DFT results

r2SCAN+SOC run on tetragonal Ba3Lu2O7 (space group I4/mmm) finished: density of states within about 0.4 eV of the Fermi level = 0.851 states/eV per atom
LAK run on Cd3ZnS4 (space group P-4m2) (remark: doubtful: it includes the strain energy of another functional's geometry) finished: formation energy = -0.96 eV/atom
HSE06 run on Ti5VNiPd (space group Pmm2) finished: lowest optical phonon at the zone centre (negative if imaginary) = 138.7 cm⁻¹
EAM (force field) run on tetragonal Mg2Pt5Cu (space group I4/mmm) finished: bulk modulus = 198 GPa